r²SCAN+SOC predicts that the (010) face of LaZn2GaAl in Imm2, no. 44 (film thickness 10.5 Å) has a computed band gap of 0.00 eV.
SCAN+rVV10 gives a neutral vacant tantalum site (next to 3 C and 3 N) in TaNbCN in P3m1, no. 156 (48 atoms/cell) a density of states within about 0.4 eV of the Fermi level of 0.347 states/eV per atom.
PBEsol predicts that a thin film exposing the (10-10) face of CaAuSb (≈8 Å thick, Au → Ag substitution at the outermost Au sites) has a work function of 4.07 eV.
r2SCAN predicts that the (101) face of ScZr4In5 in P4/mmm, no. 123 (film thickness 9.3 Å) has a surface energy of 1.54 J/m².
SevenNet-l3i5 (machine-learned potential) predicts that Ti3GaC in Cmcm, no. 63 has a volume of 14.3 Å³ per atom.
r2SCAN predicts that a thin film exposing the (10-10) face of Sr3PdSn3Bi2 (approximately 14 Å thick, indexed in the ordered unit cell, with Eu on the outermost Sr sites) has a density of states within about 0.2 eV of the Fermi level of 0.845 states/eV per atom, a spin polarisation near the Fermi level of 66.33 % and a largest spin moment on one atom of 6.542 μB.
PBEsol gives the (110) face of Ti3Ni2 in P4/mmm, no. 123 (film thickness 4.2 Å) a surface energy of 1.86 J/m².
r²SCAN+D3(BJ) predicts that Ca14Mg4SN11 in P1, no. 1 has a computed widest gap near the Fermi level of 0.902 eV and a computed gap between filled and empty levels of 0.449 eV.